Calculated properties

| formula | symmetry | case | theory | carbon adsorption energy calculated with the RPBE functional [eV] | RPBE adsorption energy of CH₃ [eV] | RPBE adsorption energy of C relative to that of CH₃ [eV] |
|---|---|---|---|---|---|---|
| IrSi2 | C2/m | (11-1) surface | RPBE | 3.61 | 0.12 | 3.49 |